First-principles data

With HISS, we obtain for V_O + 2 H near the a-HfO2/a-InGa3Zn2O8 interface (d_int = 5.8 Å (in a-HfO2, from interface #1)) (remark: one site in one model; shallow levels aren't counted; the passivant doesn't stay bonded at the defect) a lowest-formation-energy charge state with the Fermi level at the valence band edge of amorphous InGa3Zn2O8 of 4 e and a most stable charge state when EF lies at the CBM of a-InGa3Zn2O8 of 2 e.

Calculations on O vacancy with added N near the amorphous Al2O3/amorphous InGa3Zn2O8 interface (d_int = 0.4 Å (in a-Al2O3, from interface #2)) with HISS (remark: one site in one model; shallow levels aren't counted; includes a wider rearrangement of the stack) yield a lowest-formation-energy charge state with the Fermi level at the valence band edge of amorphous InGa3Zn2O8 of 4 e and a most stable charge state when EF lies at the CBM of a-InGa3Zn2O8 of -1 e.